First-principles data

At the r2SCAN+rVV10 + harmonic transition-state theory on rescaled rev-vdW-DF2 geometries and vibrations level, outward H diffusion at the Si-terminated (112) surface of tetragonal WSi₂ (1.2 H/nm², subsurface (≤ 2.15 Å deep) → surface, most stable site of each, w/o tunneling) (remark: not checked against measurements) shows a log₁₀(k/s⁻¹) at 200 °C of 7.3, a log₁₀(k/s⁻¹) at 300 °C of 8.4 and a log₁₀(k/s⁻¹) at 400 °C of 9.1.
At the PBE0-D3(BJ) on r2SCAN+rVV10 geometries level, the reaction As-Se + H2O → As-OH + H-Se of one molecule with one As-Se bond in amorphous As2Se3 (at one 2.52 Å bond picked for a low transition state, with the attacked As bonded to 3 Se, and the leaving Se to 2 As at an angle of 87° to the bond) (remark: barely checked against measurements; a learned potential made the glass; probably about 0.2 eV too low, to judge by coupled cluster on molecules) shows a reaction barrier measured from the molecule's most stable state beside the bond of 0.71 eV.
At the ωB97M-V/SMD//B3LYP-D4 level, the aqueous oxidation of the Si-Si bond of Si(SiH3)2(OH)-SiH3 (a cluster model of silicon) by H2O2 with H3O⁺ (1 mol dm⁻³ preassociated etchant, 3 further water molecules treated explicitly, oxidation in one elementary step) (remark: this method missed its lab check; the change with temperature is unreliable) shows a ΔG‡(80 °C, largest rise from reactants or any earlier minimum) of 128.3 kJ mol⁻¹ and a log10 k (Eyring, per bond, k in s⁻¹, 80 °C, 1 M preassociated etchant) of -6.1.
According to r2SCAN+rVV10, the reaction Hf(OtBu)4 → C16H35HfO4* + H* (by C-H scission; Hf(OtBu)4 = tetrakis(tert-butoxo)hafnium) at a full inhibitor layer of 3-hexyne (bound by hexyne → C6H9* + ½ H2; 3.2 per nm²), less one molecule per cell, on clean (0001) surface of ruthenium (1.57 nm² surface unit cell) has a Bader charge on the reacting Ru atom in the transition state of 0.12 e, a Bader charge on the reacting C atom in the transition state of -0.20 e and a Bader charge on the reacting H atom in the transition state of -0.05 e.
According to PBEsol ΔSCF on HSE06 geometries, a Zr atom (bonded to 7 O at 2.03 to 2.42 Å; 5.1 Å into the amorphous ZrO2 from the SiO2/ZrO2 interface nearest the channel's lower face) in a stack of ZrO₂ on SiO₂/Si(001) (remark: atoms' shifts narrowly missed their lab check; one small model of the interface; a final state kept from drawing electrons into an empty level) has a Zr 3d XPS peak shift towards higher binding energy from the average position inside the amorphous ZrO₂ of 0.02 eV, an initial-state Zr 3d core-level shift with respect to the average line position inside the a-ZrO₂ of 0.08 eV and a core-hole screening contribution to the Zr 3d shift with respect to the average line in the interior of the amorphous ZrO₂ of -0.06 eV.
According to r2SCAN + Boltzmann transport with a constant mean free path, Pt3Tl2 (P63/mmc) (r2SCAN structure) (remark: not checked against measurements) has a three-axis average of the transverse orbital MR at a field-mean free path product of 100 T nm of 2.6 %, a three-axis average of the transverse orbital MR at a field-mean free path product of 1000 T nm of 87 %, a three-axis-averaged longitudinal orbital magnetoresistance at Bλ = 100 T·nm of 0.60 % and a three-axis-averaged longitudinal orbital magnetoresistance at Bλ = 1000 T·nm of 11 %.
According to LAK on r2SCAN geometries, an O atom (neighbours In at 2.11 Å (which has 7 O), In at 2.13 Å (5 O), In at 2.17 Å (4 O), In at 2.27 Å (7 O); 2.96 Å from the defect) at an O vacancy (charge +1; the missing O was bonded to 3 In and 1 Ga; nearest metals In at 2.1 Å, In at 2.2 Å, In at 2.5 Å, Ga at 3.2 Å and Ga at 3.2 Å) in a-InGaO (In:Ga = 1:1) (remark: a learned potential made the glass; this form is never the stable one in HSE06) has a s-orbital spin population in the atom's PAW sphere of 0.008 electrons and an atomic p spin population (PAW sphere) of 0.059 electrons.
According to a collision-limit estimate on ωB97M(2)//PBE0-D3(BJ), the gas-phase reaction Zn(MeCp)2 → Zn(MeCp) + MeCp (remark: not checked against measurements) has a log₁₀ of the upper-bound high-pressure-limit rate coefficient in s⁻¹ at 200 °C of -7.6, a log₁₀ of the upper-bound high-pressure-limit rate coefficient in s⁻¹ at 300 °C of -2.8 and a log₁₀ of the upper-bound high-pressure-limit rate coefficient in s⁻¹ at 400 °C of 0.6.
According to DFT (r2SCAN), a free-standing 0.66 nm thick (111) film of Rh (elemental rhodium) (Fm-3m) (3 atomic layers thick, top surface covered by an ordered nitrogen overlayer at 8 atoms nm⁻²) (remark: this method missed its lab check on elements' work functions; magnetic here, unlike the bulk, perhaps spuriously; the adsorbed layer is unstable against desorbing as molecules) has an average work function of the top and bottom surfaces of 5.58 eV.
At the HSE06-D3(BJ)//r2SCAN+rVV10 level, the reaction ZrCl* + F* + HCl(g) → ZrCl2* + HF(g) at a top Zr atom (originally bonded to 6 F) on amorphous ZrF4 (1.39 nm² cell) (remark: not checked against measurements; a state may be metastable; one site of one small amorphous model) shows an energy of reaction for ligand uptake of 0.44 eV.
At the r2SCAN+rVV10//rev-vdW-DF2 level, the reaction CH3NC(CH3)N* → CH3NC(CH2)N* + H* on Al-terminated RuAl(100) (remark: the same calculation in rev-vdW-DF2 missed its lab check; the program warned about an electronic state) shows a forward activation barrier from the adsorbed reactant of 1.25 eV.
At the DFT (LDA) level, a bilayer of H-MoSTe (S-Mo-Te from the bottom) on WSe2 in AbA BcB stacking (registry given bottom first, anions in caps, strained to a shared lattice constant a) (remark: not checked against measurements) shows a perpendicular distance between facing atomic planes of neighbouring layers of 2.873 angstrom, a change in electrostatic potential from the bottom vacuum to the top vacuum of 1184.4 mV, an ω_shear (rigid layers) of 20.9 cm^-1 and an interlayer breathing mode of rigid layers of 30.6 cm^-1.
At the hybrid DFT (HSE06) level, Lu₂Ni₂Al (Immm) (structure optimized with r2SCAN, axes chosen so that c > b > a) shows a ballistic-limit conductance per cross-sectional area, current crossing the (001) plane of 0.510 ×10¹⁵ S/m², a ballistic-limit conductance per cross-sectional area, current crossing the (100) plane of 0.658 ×10¹⁵ S/m², a ballistic-limit conductance per cross-sectional area, current crossing the (010) plane of 0.328 ×10¹⁵ S/m², a ballistic-limit conductance per cross-sectional area, current crossing the (110) plane of 0.579 ×10¹⁵ S/m², a ballistic-limit conductance per cross-sectional area, current crossing the (101) plane of 0.674 ×10¹⁵ S/m² and a ballistic-limit conductance per cross-sectional area, current crossing the (011) plane of 0.392 ×10¹⁵ S/m².
At the DFT (r2SCAN) level, a Zn atom (bonded to 4 O; 2.41 Å from the defect) at an O vacancy holding one H (charge +1; as H on metal; the missing O was bonded to 1 In, 1 Ga and 1 Zn; nearest metals In at 1.9 Å, Ga at 2.3 Å, Zn at 2.4 Å, In at 2.8 Å and In at 3.4 Å) in amorphous InGaZnO4 (remark: not checked against measurements; a learned potential made the glass; without the cell's charged background, about 0.2 eV higher per unit of positive charge; with the core hole its sign may differ) shows an initial-state contribution to the Zn 1s binding energy shift from the average over Zn atoms in the defect-free film of 0.35 eV and a Zn 1s BE shift (initial state only, same atom, defective minus pristine) of 0.50 eV.
According to CCSD(T)//ωB97X-D3(BJ), the dissociative (e,2e) reaction of gas-phase AsH(CF₃) leading to atomic H and rearranged As(CF₃)⁺ (remark: not checked against measurements) has a thermodynamic threshold energy at 0 K of 11.63 eV.
At the DFT (r2SCAN) level, wurtzite ZnO with uncompensated vacancies on 2.08% of the O sites (stress-free, Zn48O47 cell) (remark: not checked against measurements) shows a unit-cell edge length a of 3.225 angstrom and a unit-cell parameter c of 5.197 angstrom.
According to r2SCAN+rVV10, the etch step (*O)3Si(OH) + HF(g) + HF(g) → (*O)3SiF + HF(g) + H2O(g) (HF replacing OH, with a second HF as the proton's relay) on amorphous SiO₂ with a surface concentration of 1.4 free –OH sites/nm² (Si site with initial Si-O bond lengths of 1.62, 1.63, 1.65 and 1.66 Å, cleavage of the 1.62 Å bond, 1.45 nm² surface cell) (remark: one patch of a glass that a learned potential made; one site of one small amorphous model; the surface is metastable, as it has a lower form) has a Δμ per cell along the outward normal (final minus initial surface, any gaseous product removed) of -0.09 e Å.
At the DD-r2SCAN level, a pair made of a H interstitial and Sr substituting for Hf in monoclinic hafnium(IV) oxide (net spin moment: 1 μB for charge -2, 0 μB for charge -3) (remark: one charge is never the lowest (negative U); the pair isn't bound at some charges; one vibration describes it poorly; the host also self-traps holes; such barriers missed their lab check, and real ones can be far lower) shows a Marcus hole-capture barrier, q = -3 of 0.21 eV.
At the transition-state theory on rev-vdW-DF2//r2SCAN+rVV10 level, the reaction [C4H9O3P]H* + Hf(NMe2)4 → [C4H9O3P]Hf(NMe2)3* + HNMe2 (Hf(NMe2)4 = tetrakis(dimethylamido)hafnium) at a full inhibitor layer of butylphosphonic acid (bound by BuPO3H2 + H* → PC4H10O3* + H2; 5.1 per nm²) on Si(100)-(2×1), with one H on each dimer atom (1.18 nm² cell, gas at 10 Pa) (remark: not checked against measurements; from a constrained structure, not a true saddle; the final products' energy is unknown; with estimated vibrations) shows a lg(r_net / s⁻¹) per site, competing pathways excluded, T = 150 °C of -52.9, a lg(r_net / s⁻¹) per site, competing pathways excluded, T = 250 °C of -43.8 and a lg(r_net / s⁻¹) per site, competing pathways excluded, T = 350 °C of -37.6.
According to DFT (r2SCAN), Cl substituting for Sc at the coincidence interface of Al3Sc(111) with Ti(0001) (one solute atom per 0.87 nm², matched at 1:4 surface cells, rotated by 0°, Ti strained by -1.6% and -1.6%) (remark: not checked against measurements; an idealized interface, with no sites tried inside the Ti; the conductor would break within itself first) has a substitutional-solute segregation energy to the Al₃Sc fracture surface from bulk Al₃Sc (negative for favorable segregation) of -3.28 eV.
At the PBE0-D3(BJ) on r2SCAN+rVV10 geometries level, the reaction Si-O + H2O → Si-OH + H-O of one molecule with one Si-O bond in glassy Na₂Si₂O₅ (at a single typical bond 1.58 Å long, where the attacked silicon has 4 Si–O bonds and the leaving oxygen has 1 O–Si and 3 O–Na bonds, the reacting one at 92°, 108° and 132° to the others) (remark: the same calculation in r2SCAN+rVV10 missed its lab check on reaction energies; a learned potential made the glass; other bonds change too; the search is unsure in glasses with a metal; the attacked bond doesn't fully break) shows an energy change on reaction, starting from the free gas and the gas-free glass (negative when favoured) of 0.08 eV.
According to HSE06-D3(BJ)//r2SCAN+rVV10, the etch step (*N)2(*NH)SiF + HF(g) + NH3(g) → (*N)(*NH)SiF2 + *NH + NH3(g) (HF breaking the Si-N back bond (to *N), with NH3 as the proton's relay) on β-Si₃N₄(0001) slab capped with 6.0 OH/nm² and 6.0 NH/nm² (1.50 nm² supercell) (remark: not checked against measurements; the surface is metastable, as it has a lower form) has a co-adsorption energy of the two reactant molecules (negative if bound) of -1.30 eV, a ΣE(isolated products) − ΣE(isolated reactants) of 0.07 eV, a reaction energy from separated reactants to separated products at the most favorable site found of -0.10 eV and a final-state energy relative to the separated reactants (products still adsorbed) of -0.35 eV.
According to r2SCAN+rVV10, the ligand transfer F* + Al(CH3)3 → CH3* + AlF(CH3)2, which hands CH3 to a top Ca atom (originally bonded to 7 F) on (111) CaF₂ surface (surface unit cell of 1.52 nm²) (remark: not checked against measurements) has an initial-state adsorption energy E_ads (negative values indicate binding) of -1.60 eV.
At the r2SCAN+rVV10//rev-vdW-DF2 level, SiHCH₃* → CH₃* + SiH* on Co/Si-terminated CoSi(100) (remark: not checked against measurements; the slab's lower magnetic state isn't used) shows a reaction energy E_rxn, non-interacting separate adsorbates of 0.65 eV.